DFT results

Q: What does DFT-r2SCAN give for an O atom (bonded to 4 In; 3.62 Å from the defect) at interstitial H (charge +1; as a hydroxyl; nearest metals Zn at 2.4 Å, In at 2.6 Å, In at 2.8 Å, In at 2.9 Å and In at 3.0 Å) in amorphous indium zinc oxide with an atomic In:Zn ratio of 2:1 (remark: such values missed their lab check; a learned potential made the glass; the structure isn't a minimum in HSE06)?
A: The nuclear quadrupole coupling constant C_Q of ¹⁷O is 4.41 MHz and the η<sub>Q</sub> is 0.08.

Task: estimate the ωB97X-D3(BJ) result for the gas-phase ligand-exchange TS for Ti(CH<sub>3</sub>)Cl<sub>3</sub> + SiCl<sub>4</sub> → TiCl<sub>4</sub> + SiCl<sub>3</sub>CH<sub>3</sub> (on the singlet potential energy surface).
Answer: breaking titanium–carbon bond distance 2.24 Å, Mayer bond order for the Ti-C bond being cleaved 0.68, breaking silicon–chlorine bond distance 2.09 Å, Mayer bond order for the Si-Cl bond being cleaved 0.99, Ti-Cl distance (forming bond) 2.65 Å and Mayer bond order of the forming Ti-Cl bond 0.38

Q: What does DFT-r2SCAN give for an extra La atom in amorphous Y2Si2O7 (charge +3, mean over cells) (remark: not checked against measurements; a learned potential made the glass; a lower path may be missing)?
A: The effective migration barrier over 10 Å, measured from the lowest site is 4.10 eV.

Q: What does rev-vdW-DF2 give for CH<sub>3</sub>CH<sub>2</sub>CH<sub>2</sub>CH<sub>2</sub>(ads) on Ni<sub>2</sub>Al<sub>3</sub>(10-11) with Al termination (remark: this method missed its lab check)?
A: The ΔE<sub>f</sub> [CH<sub>4</sub>(g)/H<sub>2</sub>(g) reference] is 1.61 eV.

Q: What does harmonic transition-state theory on optB88-vdW//rev-vdW-DF2 give for COH* → CO* + H* on Si-terminated HfSi(210) (b < c < a) (remark: the same calculation in rev-vdW-DF2 missed its lab check on barriers)?
A: The log10 k<sub>fwd</sub> (s⁻¹) at 200 °C is 8.1, the log10 k<sub>fwd</sub> (s⁻¹) at 300 °C is 9.0, the log10 k<sub>fwd</sub> (s⁻¹) at 400 °C is 9.7 and the 300 °C reverse rate constant per site at unit coverages, log10(k/s⁻¹) is 0.9.

Task: estimate the collision-limit rate theory on r2SCAN-D4//ωB97X-D3(BJ) result for In(NH<sub>2</sub>)F<sub>2</sub> + NH<sub>3</sub> → In(NH<sub>2</sub>)<sub>2</sub>F + HF (gas-phase protonolysis) (remark: the same calculation in ωB97M-V missed its lab check on rates; no saddle was found, and the real rate may be far lower; the pair may be trapped as a complex).
Answer: upper bound on log10(k<sub>∞</sub>/cm³ molecule⁻¹ s⁻¹) at 100 °C -16.2, upper bound on log10(k<sub>∞</sub>/cm³ molecule⁻¹ s⁻¹) at 200 °C -14.7, upper bound on log10(k<sub>∞</sub>/cm³ molecule⁻¹ s⁻¹) at 300 °C -13.7 and upper bound on log10(k<sub>∞</sub>/cm³ molecule⁻¹ s⁻¹) at 400 °C -13.0

Task: estimate the harmonic transition-state theory on RPBE//rev-vdW-DF2 result for the reaction NiCpN* → Ni(Cp)* + N* on Al-terminated NiAl(100).
Answer: log10 k<sub>fwd</sub> (s⁻¹) at 200 °C 8.3, log10 k<sub>fwd</sub> (s⁻¹) at 300 °C 9.1, log10 k<sub>fwd</sub> (s⁻¹) at 400 °C 9.6 and 300 °C reverse rate constant per site at unit coverages, log10(k/s⁻¹) -5.3

Task: estimate the r2SCAN+rVV10 result for the removal of one surface atom as H2O(g) on amorphous SiO<sub>2</sub> with free OH (rearranged, 0.7 HF adsorbed per nm²) (1.45 nm² supercell) (remark: not checked against measurements; a rebuilt layer, which a real surface needn't reach; an upper bound; one patch of a glass that a learned potential made).
Answer: minimum removal energy over the sites sampled, any ligands coming from the surface 4.98 eV